Calculated properties

InP(110) (F4̄3m)/GaSb(110) (F4̄3m) heterojunction by HSE => hole barrier from InP into GaSb -1.08 eV
Rh(001) on N-ended Ta2N(−12−11) (ε-Fe2N structure) by r2SCAN+rVV10 => interlayer distance at the interface 1.27 Å
LiTl(111) (Pm3̄m)/ZrO₂(111) (Fm3̄m) by r2SCAN+rVV10 (remark: this method failed a lab check: work of separation) => ideal work of separation 0.66 J/m2
Al₂O₃(100) (C2/m)/HgF₂(110) (Fm3̄m) by r2SCAN+rVV10 => ideal work of separation 1.14 J/m2, smallest cross-interface atomic separation 1.82 Å, interface dipole potential 0.42 eV